Calculated properties

crystal  space group  case  functional  remark  result
Ti2WCo3Ge3(010) surface  Amm2  film thickness 5.2 Å  HSEsol  -  density of states within about 0.2 eV of the Fermi energy 0.212 states/eV per atom; spin polarization P close to the Fermi level 85.94 %; largest local magnetic moment (spin contribution) 1.844 μB
ReO2F3  P21/c  Cl substituting for O (site 2 of 2), 1 in 16  rVV10  doubtful: the result may have an error that comes from the set-up or the analysis  largest local magnetic moment (spin contribution) 0.402 μB
TiMnGaC  P6_3mc  -  PBEsol  -  lowest zone-center optical phonon frequency (negative if imaginary) 96.09 cm^-1
TiRh3In2  P4/mmm  -  PBEsol  -  c33 211.4 GPa; c44 83.07 GPa; Poisson's ratio νH in the Hill approximation 0.345; vL (polycrystal) 5.066 km s⁻¹; speed of sound (shear waves, polycrystal) 2.464 km s⁻¹; Debye temperature (elastic) 329.1 K
Pt2Se3Te  Pm  sheet, 2 layers  HSE06+D3(BJ)  -  calculated minimum direct energy gap 0.896 eV
GaAlS3  Cmc2_1  -  TASK  doubtful  average electron effective mass 0.46 m0
CaMnAsH(100) surface  P4/nmm  film thickness 3.8 Å  mBEEF  -  density of states within about 0.2 eV of the Fermi energy 0.249 states/eV per atom; spin polarization P close to the Fermi level 46.12 %; largest local magnetic moment (spin contribution) 3.445 μB
SrMgAgZn  R3m  (11-20) surface, 9.3 Å film  r2SCAN  -  density of states within about 0.2 eV of the Fermi energy 0.728 states/eV per atom
Sr2CoMoO6  I4/m  point defect Na_Sr, 1/6 substitution  r2SCAN  not the ground state  largest local magnetic moment (spin contribution) 2.954 μB
LaYAgCu  P4mm  point defect Zn_Cu, 1/8 substitution  HSE06  doubtful: it includes the strain energy of another functional's geometry  substitution energy E_sub -0.31 eV
Ta14AuS2  R-3  point defect N_S, 1/4 substitution  HSE06  -  density of states within about 0.4 eV of the Fermi energy 0.506 states/eV per atom
Mo4As3P  Pm  point defect V_P^0, periodic cell with 32 atoms  r²SCAN+SOC  -  density of states within about 0.4 eV of the Fermi energy 0.604 states/eV per atom
Ta2WCu  -  (110)-cut slab, roughly 9 Å in thickness, outermost Cu sites occupied by Rh  HSE06  -  calculated Eg 0.00 eV
Mg3Cd3Se4Te2  P3m1  -  BLYP  -  calculated largest Eg near the Fermi energy 0.575 eV; calculated HOMO-LUMO gap 0.575 eV
In6P3AsSb2  Pm  point defect N_P (site 2 of 3), 1/6 substitution  HSE06  -  calculated HOMO-LUMO gap 0.099 eV
Pd2InGa(110) surface  P4/mmm  film thickness 6.5 Å  HSE06  -  WF 4.61 eV
Ir2YO6  P-31m  -  r²SCAN+rVV10  -  largest local magnetic moment (spin contribution) 0.746 μB
Bi2O2Te  I4/mmm  point defect Se_Te, 1/5 substitution  HSE06  -  calculated largest Eg near the Fermi energy 0.467 eV; calculated HOMO-LUMO gap 0.467 eV
Mg3IrCu2(10-10) surface  P-3m1  film thickness 7.6 Å  r2SCAN  -  average nearest-neighbour interatomic distance 2.542 Å; distance between the top and bottom atomic planes of the slab 7.500 Å; shortest nearest-neighbor distance 2.457 Å
Ti5S4  I4/m  point defect N_S, 1/12 substitution  LDA  doubtful: it includes the strain energy of another functional's geometry  substitution energy E_sub 0.76 eV
Ag2AlF5  Immm  -  SOGGA  doubtful: it includes the strain energy of another functional's geometry  E_f -2.17 eV atom⁻¹
Ga2NP  P1  point defect Se_P (site 2 of 2), 1/8 substitution  HSE06  -  calculated largest Eg near the Fermi energy 1.057 eV; calculated HOMO-LUMO gap 0.000 eV
rhombohedral LiNbO3  R3c  point defect Bi_Li, 1/8 substitution  r²SCAN+rVV10  doubtful: the moment doesn't fit the electron count, so bands are partly filled on this k-mesh  M_tot per cell 0.736 μB; largest local magnetic moment (spin contribution) 0.075 μB
K2VBr6  -  (111)-cut slab, film thickness ~12 Å, plane indexed on the ordered lattice, Cs replacing the outermost K atoms  PBEsol  -  WF 5.12 eV